Computed values

| Formula | Space group | Functional | Result |
|---|---|---|---|
| MgMn5O9F | P1, No. 1 | r2SCAN+U | shortest Mn–O distance 1.87 Å; shortest Mn–F distance 1.92 Å; shortest Mg–O distance 2.06 Å |
| Sr5Al5Sb | P-6m2, No. 187 | r2SCAN meta-GGA | shortest Al–Al bond length 2.71 Å; shortest Sr–Al distance 3.32 Å; shortest Sr–Sb distance 3.36 Å |
| ScAuIn2 | I4/mmm, No. 139 | r2SCAN meta-GGA | shortest Au–In distance 2.87 Å; shortest Sc–Au distance 2.96 Å; shortest Sc–In distance 3.13 Å |
| Fe4Rh5 | I4/mmm, No. 139 | r2SCAN meta-GGA | shortest Fe–Rh distance 2.61 Å |
| K6AtCl5 | C2/m | r2SCAN+rVV10 | shortest K–Cl distance 3.01 Å; shortest K–At distance 3.40 Å |
| Ni2IrB | Cmcm, No. 63 | r2SCAN meta-GGA | shortest Ni–B distance 2.04 Å; shortest Ir–B distance 2.16 Å |
| Fe5Rh | Cmmm, No. 65 | r2SCAN meta-GGA | shortest Fe–Fe bond length 2.46 Å; shortest Fe–Rh distance 2.53 Å |
| RbTl2PuI6 | R3, No. 146 | r2SCAN+rVV10 | shortest Pu–I distance 3.10 Å; shortest Tl–I distance 3.42 Å; shortest Rb–I distance 3.53 Å |
| AgAu2Sn3 | Pnma, No. 62 | r2SCAN meta-GGA | shortest Au–Sn distance 2.77 Å; shortest Ag–Sn distance 2.87 Å |
| AcMgPbI | R-3m, No. 166 | r2SCAN+rVV10 | shortest Mg–Pb distance 2.95 Å; shortest Ac–Pb distance 3.32 Å; shortest Ac–I distance 3.45 Å |
| Ba2MgFe2B2P4O18 | P1, No. 1 | r2SCAN+U | shortest B–O distance 1.39 Å; shortest P–O distance 1.50 Å; shortest Fe–O distance 1.93 Å; shortest Mg–O distance 1.97 Å; shortest Ba–O distance 2.71 Å |
| RbAuO | I4/mmm, No. 139 | r2SCAN meta-GGA | shortest Au–O distance 2.03 Å; shortest Rb–O distance 2.86 Å |
| Ca3Bi4 | Cmcm, No. 63 | r2SCAN+rVV10 | shortest Bi–Bi bond length 3.21 Å; shortest Ca–Bi distance 3.24 Å |
| Ba7Al4Bi9 | Pmmn, No. 59 | r2SCAN+rVV10 | shortest Al–Bi distance 2.68 Å; shortest Ba–Bi distance 3.37 Å |
| HfRuPdGa | I-4m2, No. 119 | r2SCAN meta-GGA | shortest Hf–Pd distance 2.74 Å; shortest Hf–Ru distance 2.74 Å; shortest Ru–Ga distance 2.74 Å |
| LaRhSn3 | I4mm | r2SCAN meta-GGA | shortest Rh–Sn distance 2.53 Å; shortest La–Sn distance 3.45 Å |